Computed values

[r2SCAN+rVV10] LaY₃Ni₈ (Cm), neutral nickel vacancy defect (site 3 of 4), 36 atoms per supercell, pure elements as reference: E_f = 1.95 eV
[PBEsol] Hg₆SeTe₅ (Pm), neutral tellurium vacancy defect (site 2 of 5), 24 atoms per supercell, pure elements as reference: E_f = 1.47 eV
[vdW-DF3-opt2] Hf₃Zr₂SSe₉ (P3m1), neutral zirconium antisite on the hafnium site (site 1 of 3), 45 atoms per supercell, pure elements as reference (remark: doubtful: it includes the strain energy of another functional's geometry): E_f = 0.01 eV
[PBEsol] PtCuZn₃Sn₂ (P6₃/mmc), neutral tin vacancy defect, 42 atoms per supercell, pure elements as reference: E_f = 1.29 eV
[r2SCAN] WCoNi2 (I-4m2), neutral Ni vacancy (site 1 of 2), 32-atom cell, from the pure elements: E_f = 1.69 eV
[PET-OMat-S+D3(BJ) (machine-learned potential)] TaAs₂ (C2/m), neutral arsenic vacancy defect (8-fold site), Ta-rich limit, 36-atom supercell: E_f = 2.33 eV
[r2SCAN] MgGaSnN₃ (Cc), neutral gallium antisite on the magnesium site, 36 atoms per supercell, pure elements as reference: E_f = 2.00 eV
[r2SCAN] CaNi₃O₄ (Pm3̄n), neutral oxygen vacancy defect, 32 atoms per supercell, pure elements as reference: E_f = 4.48 eV
[HSE06] NbWMo2Si8 (I4/mmm), neutral Si vacancy (next to 1 Mo, 2 Nb, 5 Si and 2 W), 24-atom cell, from the pure elements (remark: doubtful: it includes the strain energy of another functional's geometry): E_f = 3.42 eV
[r2SCAN+D3(BJ)] TaNb₅As₂P₄ (Cm), neutral niobium vacancy defect (site 3 of 5), 36 atoms per supercell, pure elements as reference: E_f = 5.08 eV
[HSE06] AcOBr (P4/nmm), neutral bromine vacancy defect, 24 atoms per supercell, pure elements as reference (remark: doubtful: it includes the strain energy of another functional's geometry): E_f = 4.04 eV
[r2SCAN] Zr₃ZnN (Cmcm), neutral zirconium vacancy defect (15-fold site), 30 atoms per supercell, pure elements as reference: E_f = 3.45 eV
[SevenNet-0+D3(BJ) (machine-learned potential)] In2Ga2S3Se (R3m), neutral In vacancy (site 2 of 2), 32-atom cell, from the pure elements: E_f = 2.26 eV
[PBEsol] Sr2ScRuO6 (C2/m), neutral O interstitial, 30-atom cell, from the pure elements (remark: not the ground state): E_f = 1.35 eV
[HSE06] Ba₃Sr₂Sb₃ (P6₃/mcm), neutral antimony vacancy defect, 32 atoms per supercell, pure elements as reference (remark: doubtful: it includes the strain energy of another functional's geometry): E_f = 3.57 eV
[PBEsol] Sc₅Ag₄Al (P4/mmm), neutral scandium antisite on the silver site (14-fold site), 40 atoms per supercell, pure elements as reference: E_f = 1.26 eV
[HSE06] TaNbMoRh (F4̄3m), neutral rhodium antisite on the niobium site, 32 atoms per supercell, pure elements as reference (remark: doubtful: it includes the strain energy of another functional's geometry): E_f = -0.25 eV
[HSE06] Pb4SSe3 (Imm2), neutral Pb-on-Se antisite (site 2 of 2), 32-atom cell, from the pure elements (remark: doubtful: it includes the strain energy of another functional's geometry): E_f = 3.30 eV
[HSE06] Ti₆PtNiSi₈ (Pm), neutral nickel antisite on the silicon site (site 7 of 8), 32 atoms per supercell, pure elements as reference (remark: doubtful: it includes the strain energy of another functional's geometry): E_f = -0.10 eV
[r2SCAN] Nb₅Ge₂Sb (I4/mcm), neutral hydrogen interstitial, 32 atoms per supercell, pure elements as reference: E_f = -0.45 eV
[PET-OMat-S+D3(BJ) (machine-learned potential)] Hf₂TiGeO₈ (P2), neutral hafnium vacancy defect (site 2 of 2), 36 atoms per supercell, pure elements as reference: E_f = 15.77 eV
[LDA] CoC₆N₆H₃ (P3̄1m), neutral lithium interstitial, 32 atoms per supercell, pure elements as reference (remark: doubtful: it includes the strain energy of another functional's geometry): E_f = -0.43 eV
[r2SCAN] Na₄UO₅ (I4/m), neutral sodium vacancy defect, 40 atoms per supercell, pure elements as reference (remark: doubtful: it includes the strain energy of another functional's geometry): E_f = 4.31 eV
[MS-PBEl] HfZrCS (P6̄m2), neutral carbon self-interstitial, 32 atoms per supercell, pure elements as reference (remark: doubtful: it includes the strain energy of another functional's geometry): E_f = 3.14 eV